Calculations on InGaZnO4 in the R3m structure with 11.1% B occupancy of the In positions (dopant density 1.4×10²¹ cm⁻³) (ordered uncharged dopants of point symmetry m, crystal with separate gallium and zinc layers, r2SCAN-optimized lattice of the undoped material, spin-orbit effects ignored) with HSE06 on r²SCAN geometries (remark: this method missed its lab check; another form is close in energy, and other methods may prefer it) yield a calculated dopant-induced band-gap change ΔEg between host-derived band edges of -0.052 eV.
With r2SCAN, we obtain for S-doped In2O3 (Ia-3, 4.8×10²⁰ cm⁻³, 1.04% of O sites substituted) (periodic dopants in the neutral charge state, lattice vectors of the r2SCAN-relaxed undoped host, spin-orbit effects omitted) (remark: the same calculation in HSE06 missed its lab check; other states lie between the host-like edges) a calculated dopant-induced band-gap change ΔEg between host-derived band edges of 0.051 eV.
With TASK on r²SCAN geometries, we obtain for Ge-substituted InSb (F-43m, 6.25% Ge occupancy on the In site, 9.0×10²⁰ cm⁻³) (ordered neutral dopants, r2SCAN+rVV10 lattice parameters of the pristine host, spin-orbit coupling neglected) (remark: the same calculation in HSE06 missed its lab check) a calculated dopant-induced band-gap change ΔEg between host-derived band edges of -0.313 eV.
Calculations on the P-4m2 phase of Si3Ge with indium substituted for 0.521% of its silicon atoms (1.9×10²⁰ dopants per cm³) (ordered alloy, charge-neutral dopants repeated periodically, Si_2Ge_2-coordinated site, cell at the pristine-host r2SCAN lattice, site symmetry mm2 (C2v), spin-orbit omitted) with TASK on r²SCAN geometries (remark: the same calculation in HSE06 missed its lab check; another form is close in energy, and other methods may prefer it) yield a calculated dopant-induced band-gap change ΔEg between host-derived band edges of -0.064 eV.